First-principles data

[GGA-PBEsol] Zr2Ti6Si7Ge [Cm], neutral Ti vacancy (site 4 of 5), 32-atom cell, from the pure elements: E_f = 3.47 eV
[r²SCAN] Cu3 Mg1 Zn2 [P63/mmc]: N(E) within ~0.4 eV of EF = 0.235 states/eV per atom